{"formula": "tetragonal BaNaOH", "sg": "No. 129", "xc": "hybrid DFT (HSE06)", "remark": "doubtful: it includes the strain energy of another functional's geometry", "heat of formation [eV/atom]": -1.36}
{"formula": "tetragonal Rh4CaP3", "sg": "No. 123", "xc": "hybrid DFT (HSE06)", "remark": "doubtful: it includes the strain energy of another functional's geometry", "heat of formation [eV/atom]": -1.10}
{"formula": "trigonal Ga3B3As4Sb2", "sg": "No. 156", "xc": "DFT (LDA)", "remark": "doubtful: it includes the strain energy of another functional's geometry", "heat of formation [eV/atom]": 0.17}
{"formula": "tetragonal RhIrMo2", "sg": "No. 123", "xc": "DFT (PBEsol)", "heat of formation [eV/atom]": -0.26}